{"formula": "Cs2OsO2Cl4", "sg": "I4/mmm", "xc": "HSE06", "unit-cell parameter a [angstrom]": 7.387, "unit-cell parameter c [angstrom]": 10.10}
{"formula": "La4P4SeS3", "sg": "Pmn21", "xc": "PET-OMAD-S+D3(BJ) (machine-learned potential)", "cell volume per atom [Å3/atom]": 22.1}